Simulation summary

* Ag6Cd3Sb4Se9S3 (R3): r2SCANh theoretical bandgap 1.6 eV